First-principles data

PET-OMAD-S (machine-learned potential) run on InAlSb2 (R3m), +0.75% biaxial strain in the (0001) plane finished: volume = 32.1 Å³ per atom
HISS+SOC run on C5NbSi3Ta (No. 156) finished: calculated band gap = 0.00 eV